DFT results

With harmonic transition-state theory on optB88-vdW//rev-vdW-DF2, we obtain for the formation of Al(CH3CH(CH3)O)* and C2H5* from Al(CH3CH(CH3)O)(C2H5)* on the Al3Ti(110) surface terminated by aluminum (remark: the same calculation in rev-vdW-DF2 missed its lab check on barriers) a log10 of the forward rate constant in s⁻¹ (200 °C) of 3.6, a log10 of the forward rate constant in s⁻¹ (300 °C) of 5.2, a log10 of the forward rate constant in s⁻¹ (400 °C) of 6.4 and a log10 of the backward rate constant in s⁻¹ (300 °C, per site at unit coverages) of 12.4.

With HSE06 on r2SCAN geometries, we obtain for an O atom (bonded to 2 In and 1 Ga at 1.95 to 2.27 Å) in amorphous indium gallium oxide with an atomic In:Ga ratio of 1:2 (defect-free, quenched sample 1) (remark: such values missed their lab check; a learned potential made the glass) a quadrupole coupling C_Q of ¹⁷O of 5.46 MHz.

With HSE06 + one-dimensional multiphonon theory, we obtain for Nb at an interstitial site in diamond cubic Si (net spin 3 μB at charge +2 and 2 μB at charge +1) (remark: such values missed their lab check badly, and real capture can be far faster) a direct multiphonon capture cross-section at 300 K (hole capture at charge +1) of 1.2e-17 cm², a direct multiphonon capture cross-section at 150 K (hole capture at charge +1) of 2.9e-18 cm², a direct multiphonon capture cross-section at 450 K (hole capture at charge +1) of 2.5e-17 cm², a direct multiphonon capture coefficient at 300 K (hole capture at charge +1) of 1.9e-10 cm³/s and an activation energy of the capture cross-section near 300 K (hole capture at charge +1) of 0.05 eV.

With rev-vdW-DF2, we obtain for a parallel bilayer of WSi2N4 midway between AbBcBbA BcCaCcB and AbBcBbA CaAbAaC stacking (sites lettered from the bottom, anions in capitals, doped by two symmetric gates, carriers at 300 K, atoms held fixed) (remark: not checked against measurements) an electronic free energy relative to AbBcBbA BcCaCcB stacking with 3×10¹³ electrons per cm² of 11.61 meV per unit cell.

Calculations on the reaction Rh(C2H4)2Cp(g) + 5/4 chd(g) → Rh(s) + 25/12 C6H6(g) + 2 C2H4(g) + 5/4 H2(g) (chd: 1,3-cyclohexadiene) with r2SCAN+rVV10//rev-vdW-DF2 (remark: this method missed its lab check, putting depositions too far uphill) yield an electronic reaction energy of -0.39 eV, a reaction free energy with each gas at 1 bar (200 °C) of -2.67 eV, a reaction free energy with each gas at 1 bar (300 °C) of -3.08 eV and a reaction free energy with each gas at 1 bar (400 °C) of -3.49 eV.

With ωB97M-V//r2SCAN+rVV10, we obtain for the reaction Cl* + H* → HCl(g) (recombinative desorption) at two bonded surface atoms (Al-Cl and N-H) on otherwise clean AlN(10-10) (1.23 nm² cell) (remark: r2SCAN+rVV10 missed its lab check on barriers; no saddle was found) an activation barrier of 3.51 eV.

With r2SCAN-D4//ωB97X-D3(BJ), we obtain for gaseous GaMe2(nPr) (name: dimethyl(propyl)gallium) (remark: not checked against measurements) an adiabatic ionization energy of 7.79 eV.

With r2SCAN+rVV10, we obtain for a free-standing (111) slab of monoclinic (P21/c) ZrO2 with 2 cation layers (with 4 × (O replaced by 2 F) on each face per 49 Å² cell) (remark: not checked against measurements) a spacing between cation layers 1 and 2 (counted from the surface, mean of both faces) of 2.850 Å.

With DD-PBE0 on r2SCAN+rVV10 geometries, we obtain for TiO2 in the rutile structure with Al on 1 of the Ti sites and H on 1 of the interstitial sites in 16 formula units (lowest arrangement found, stress-free, space group P1) (remark: not checked against measurements; the rutile cell can't hold a distortion that may lower it) a calculated band gap of 3.18 eV.

With r²SCAN, we obtain for an O atom (bonded to 1 In and 3 Ga; to 1 In and 2 Ga without the defect; 3.02 Å from the defect) at an O vacancy (charge 0; the missing O was bonded to 3 Ga; nearest metals Ga at 1.5 Å, Ga at 1.8 Å, Ga at 2.1 Å, Ga at 3.2 Å and Ga at 3.5 Å) in amorphous In-Ga oxide (In:Ga = 1:5) (remark: not checked against measurements; a learned potential made the glass; with the core hole its sign may differ) an initial-state O 1s binding-energy shift (relative to its element's mean in the defect-free film) of -0.28 eV and an initial-state O 1s binding-energy shift (relative to the same atom without the defect) of 0.04 eV.

With RPBE//rev-vdW-DF2, we obtain for the reaction HMe-amd* → Me-amd* + H* on Al/Rh-terminated RhAl(110) (HMe-amd: N,N'-dimethylacetamidine, Me-amd: N,N'-dimethylacetamidinate) an energy of the transition state relative to the gas-phase reactant of 0.40 eV.

With r2SCAN+rVV10, we obtain for a free-standing (001) slab of monoclinic (P21/c) Hf0.5Zr0.5O2 with 2 cation layers (Hf and Zr in alternate planes, in-plane lattice relaxed, with areas as cut, bare) (remark: not checked against measurements; the film left that phase as it relaxed, and what it became depends on the search) a mean cation Bader charge in cation layer 1 (counted from the surface, mean of both faces) of 2.60 e.

Calculations on the gas-phase reaction cyclo[C(CH3)CH2CH2CH2CH2CH] → cyclo[C(CH3)CHCH2CH2CH2CH] + H with a collision-limit estimate on ωB97M-V//PBE0-D3(BJ) with Lindemann falloff (remark: not checked against measurements) yield a log10 of an upper bound on the rate constant in s⁻¹ (300 °C, in 100 Pa of N2) of -14.7.

Calculations on an O atom (bonded to 1 In, 1 Ga and 1 Zn at 1.83 to 2.06 Å) in amorphous InGaZnO4 with a low mass density of 4.75 g cm⁻³ (defect-free, quenched sample 1) with LAK on r2SCAN geometries (remark: such values missed their lab check; a learned potential made the glass) yield a quadrupole coupling C_Q of ¹⁷O of 4.54 MHz.

With HSE06 on r2SCAN geometries, we obtain for Ga-site-doped GaAs (F-43m) with 8.1×10²⁰ Zn atoms per cm³ (3.7% of that sublattice) (periodic array of neutral dopants, at the undoped r2SCAN lattice, no spin-orbit coupling) (remark: this method missed its lab check) a calculated change in the band gap (undoped host with as many holes in jellium) of -0.024 eV, a rise of the absorption edge (undoped host with as many holes in jellium) of 0.465 eV, an optical effective mass (undoped host with as many holes in jellium) of 0.404 m_e and a unscreened plasma energy (undoped host with as many holes in jellium) of 1.67 eV.

With ωB97M(2)//PBE0-D3(BJ), we obtain for the gas-phase reaction ZrCp2Cl2 + HF → ZrCp2FCl + HCl (remark: not checked against measurements; the barrier from the reactants' complex may be much higher) an activation enthalpy at 298 K (one step, from separated reactants) of 16.3 kJ/mol.

Calculations on the antipolar Pbca phase of HfO2 with In substituted on 6.25% of the cation sites and 1.56% of the O sites vacant for charge compensation (stress-free, one quasi-random Hf30In2O63 cell) with r²SCAN (remark: not checked against measurements) yield an energy relative to the polar Pca21 phase of -11.6 meV per formula unit.

Calculations on a Ga atom (bonded to 4 O; 2.76 Å from the defect) at an O vacancy (charge 0; the missing O was bonded to 2 Ga and 1 Zn; nearest metals Ga at 1.4 Å, Ga at 1.5 Å, Zn at 2.1 Å, Ga at 2.8 Å and Ga at 3.7 Å) in amorphous 2:1:1 indium-gallium-zinc oxide with LAK on r2SCAN geometries (remark: such values missed their lab check; a learned potential made the glass) yield a quadrupole coupling C_Q of ⁷¹Ga of 15.5 MHz.

With transition-state theory on rev-vdW-DF2//r2SCAN+rVV10, we obtain for the reaction SiMe3(NMe2) → SiMe3* + NMe2* (SiMe3(NMe2) = (dimethylamino)trimethylsilane) on clean amorphous Al2O3 (1.11 nm² cell, gas at 10 Pa) (remark: this method missed its lab check on sticking probabilities; one patch of a glass that a learned potential made; the product can fall back, so it assumes a further step that takes 1 s) a log10 of the net rate per site in s⁻¹, ignoring competing reactions (150 °C) of 3.9, a log10 of the net rate per site in s⁻¹, ignoring competing reactions (250 °C) of 3.3, a log10 of the net rate per site in s⁻¹, ignoring competing reactions (350 °C) of 1.3 and a log10 of the net rate per site in s⁻¹, ignoring competing reactions (450 °C) of -0.8.

With CCSD(T)//ωB97X-D3(BJ), we obtain for dissociative electron ionisation of an isolated Te(SiH3)2 molecule into Te(SiH3)⁺, neutral SiH3 and 2 outgoing electrons (remark: not checked against measurements) a thermochemical threshold energy at 0 K of 11.15 eV.

With ωB97M-V/SMD//B3LYP-D4, we obtain for the first transition state in the aqueous oxidation of the Si-H bond of SiH2F-H by HO2⁻ (3 further explicit waters, etchant at 1 mol/L, multistep oxidation; at this point: Si-O forms) a Si-H Wiberg bond order (bond to the leaving group) of 0.92, an intrinsic atomic orbital charge on the central Si of 1.08 e, an intrinsic atomic orbital charge on the leaving H of -0.18 e and a Si-O Wiberg bond order (forming bond) of 0.09.

With r²SCAN, we obtain for the Ba-Si pair (Ba_Hf–Si_Hf) in monoclinic HfO2 (space group P21/c) (charge -2, C1 symmetry, local vibrational mode: the highest of 2, mainly a stretch of O-Si) (remark: its lab check passed, but had no case like this) an isotope shift of the harmonic wavenumber (³⁰Si in place of ²⁸Si at the defect's Si) of -3.7 cm-1 and an isotope shift of the harmonic wavenumber (¹⁸O in place of ¹⁶O at an O 1.67 Å from the defect's Si) of -37.4 cm-1.

With PBEsol, we obtain for a single N adatom on Al(111) (remark: the same calculation in r2SCAN+rVV10 missed its lab check on barriers) a hopping diffusion barrier in the easiest direction of 0.733 eV.

Calculations on an O atom (bonded to H and C, and to 2 Mo of the surface) of intact adsorbed iPrOH on Mo(110) with one threefold-site O atom per two top-layer Mo atoms (2×1 periodicity) (coverage 0.89 per nm²) with r2SCAN+rVV10 yield a bond length O-H of 0.97 Å, a bond length O-C of 1.49 Å, a shortest bond length O-Mo (to the surface) of 2.35 Å, a longest bond length O-Mo (to the surface) of 2.42 Å and a height above the adsorbate-free surface's top heavy atom of 0.9 Å.

With r²SCAN, we obtain for monoclinic P21/c Hf0.25Zr0.75O2 with 12.5% cation-site Gd doping and 3.12% of O sites vacant for charge compensation (stress-free, one quasi-random Zr21Hf7Gd4O62 cell) (remark: not checked against measurements) a shortest edge of the pseudocubic cell of 5.195 Å, a middle edge of the pseudocubic cell of 5.244 Å and a longest edge of the pseudocubic cell of 5.351 Å.

Calculations on the reaction Y(CH3)2* + F* → Y vacancy + YF(CH3)2(g) at a top Y atom (originally bonded to 8 F) on YF3(010) (1.66 nm² cell) with RPBE//r2SCAN+rVV10 (remark: not checked against measurements) yield a desorption energy of the etch product of 2.84 eV.

Calculations on the aqueous half-reaction [CoF3(H2O)3] + e⁻ ⇌ [CoF3(H2O)3]⁻ with r2SCAN-D4/SMD//B3LYP-D4 with 12 explicit outer waters (remark: the method's mean absolute error on like measurements is 0.30 V) yield a standard reduction potential vs SHE of 1.01 V.

Calculations on the reaction Hf(NMe2)4 → C8H23HfN4* + H* (by C-H scission; Hf(NMe2)4 = tetrakis(dimethylamido)hafnium) at a full inhibitor layer of 1,2,4-triazole (bound by triazole → C2H3N3*; 3.8 per nm²) on bare Ru(0001) (1.57 nm² cell) with r2SCAN+rVV10 (remark: not checked against measurements) yield a transition-state energy (relative to the separated reactants) of -0.61 eV, an activation barrier (from the adsorbed state) of 0.33 eV, a shift of the transition-state energy by the inhibitor (inhibited less uninhibited surface, each at its best site) of 2.96 eV and a reaction energy (from the separated reactants to the adsorbed products) of -0.82 eV.

With r²SCAN, we obtain for a Zn atom (bonded to 4 O; 3.80 Å from the defect) at interstitial H (charge -1; as H on metal; nearest metals Zn at 1.7 Å, Zn at 1.8 Å, In at 2.6 Å, In at 2.9 Å and Ga at 3.0 Å) in amorphous In-Ga-Zn oxide (In:Ga:Zn = 5:1:6) (remark: not checked against measurements; a learned potential made the glass; usually not the lowest form at this charge; without the cell's charged background, about 0.2 eV higher per unit of positive charge; with the core hole its sign may differ) an initial-state Zn 1s binding-energy shift (relative to its element's mean in the defect-free film) of 0.05 eV and an initial-state Zn 1s binding-energy shift (relative to the same atom without the defect) of 0.14 eV.

With HSE06, we obtain for He at an interstitial site in cubic diamond (C) (in the lowest form on its migration path) (remark: the same calculation in r2SCAN missed its lab check) a relaxation volume (charge 0) of 4.1 Å³.

With LAK ΔSCF on r2SCAN geometries, we obtain for a Ga atom (neighbours O at 1.85, 1.95, 2.05 and 2.07 Å; H at 1.55 Å; nearest metal Ga at 3.06 Å; 1.55 Å from the defect) at interstitial H (charge -1; as H on metal; nearest metals Ga at 1.5 Å, Zn at 2.6 Å, Ga at 3.0 Å, Ga at 3.0 Å and Ga at 3.1 Å) in amorphous 1:3:2 indium-gallium-zinc oxide (remark: not checked against measurements; a learned potential made the glass; usually not the lowest form at this charge; without the cell's charged background, about 0.2 eV higher per unit of positive charge) a core-level Ga 2p binding-energy shift (relative to its element's mean in the defect-free film) of -0.32 eV.

Calculations on the antipolar Pbca phase of HfO2 with Sr substituted on 3.12% of the cation sites and 1.56% of the O sites vacant for charge compensation (clamped to the polar phase's (001) plane at -3% biaxial strain, in its own lowest orientation, one quasi-random Hf31SrO63 cell) with r²SCAN (remark: not checked against measurements) yield a shortest edge of the pseudocubic cell of 4.884 Å, a middle edge of the pseudocubic cell of 5.101 Å and a longest edge of the pseudocubic cell of 5.296 Å.